crystal & symmetry & case & theory & result \\
\hline
Al2S2Se & C2/m & sheet, 1 layer & HSE06+BSE & binding energy of the lowest zero-momentum exciton 1.347 eV; energy of the lowest optically active exciton 2.381 eV \\
BSe & R3m & sheet, 1 layer & HSE06+BSE & binding energy of the lowest zero-momentum exciton 0.833 eV; energy of the lowest optically active exciton 3.251 eV \\
potassium mercury telluride K2HgTe2 & C2/m, no. 12 & (001) surface plane, 8.4 Å film & HSE06+BSE & binding energy of the lowest zero-momentum exciton 1.486 eV; energy of the lowest optically active exciton 1.622 eV \\
4H-CdBr2 & - & nanosheet, 1 layer & G0W0+BSE & binding energy of the lowest zero-momentum exciton 1.311 eV; energy of the lowest optically active exciton 5.088 eV \\
SnPtS2Se2 & C2/m, no. 12 & nanosheet, 1 layer & HSE06+BSE & binding energy of the lowest zero-momentum exciton 0.678 eV; energy of the lowest optically active exciton 1.849 eV \\
BaBF5 & Amm2 & - & G0W0+BSE & binding energy of the lowest zero-momentum exciton 1.598 eV; energy of the lowest optically active exciton 9.648 eV; RI at 589 nm (incl. excitons) 1.447 \\
hexagonal perovskite Ba5Nb4O15 & - & - & HSE06+BSE & binding energy of the lowest zero-momentum exciton 0.594 eV; energy of the lowest optically active exciton 3.688 eV; RI at 589 nm (incl. excitons) 2.294 \\
lead cadmium selenide Pb2CdSe3 & P-3m1, no. 164 & (10-10) surface plane, 3.6 Å film & HSE06+BSE & binding energy of the lowest zero-momentum exciton 0.695 eV; energy of the lowest optically active exciton 0.978 eV \\
GeO & Imm2, no. 44 & nanosheet, 1 layer & HSE06+BSE & binding energy of the lowest zero-momentum exciton 1.526 eV; energy of the lowest optically active exciton 2.642 eV \\
ZrGeO4 & P4/nbm, no. 125 & - & HSE06+BSE & binding energy of the lowest zero-momentum exciton 0.763 eV; energy of the lowest optically active exciton 4.719 eV; RI at 589 nm (incl. excitons) 2.173 \\
strontium niobium oxide Sr3Nb2O8 & R-3m, no. 166 & - & G0W0+BSE & binding energy of the lowest zero-momentum exciton 0.853 eV; energy of the lowest optically active exciton 5.659 eV; R(589 nm) 9.831 %; refractive index at 589 nm 1.914 \\
ordered Sr0.5Ca0.5WO4 & P2, no. 3 & - & HSE06+BSE & binding energy of the lowest zero-momentum exciton 1.397 eV; energy of the lowest optically active exciton 4.117 eV; RI at 589 nm (incl. excitons) 2.128 \\